Simulation summary

* Ir2Au2Ga3Al3 [Pm]: LDA minimum first-shell distance around Au 2.472 Å, longest Au–neighbour distance in the first coordination sphere 3.133 Å
* AuInCl4 [C2/m]: PBE+D3(BJ) minimum first-shell distance around Au 2.668 Å, longest Au–neighbour distance in the first coordination sphere 2.668 Å
* AuSbPBr [P3m1]: PBE+D3(BJ) (remark: doubtful) minimum first-shell distance around Au 2.211 Å
* AuCuSn2 [C2/m]: PBE minimum first-shell distance around Au 2.671 Å, longest Au–neighbour distance in the first coordination sphere 2.872 Å
* NaAuBr3 [C2/m]: PBE minimum first-shell distance around Au 2.476 Å, longest Au–neighbour distance in the first coordination sphere 2.519 Å
* Fe2CoAu [P4/mmm], -4.5% biaxial strain in the (110) plane, other dimensions held: PBE minimum first-shell distance around Au 2.578 Å, longest Au–neighbour distance in the first coordination sphere 3.014 Å
* Au4Ag [C2/m]: PBEsol minimum first-shell distance around Au 2.862 Å, longest Au–neighbour distance in the first coordination sphere 2.891 Å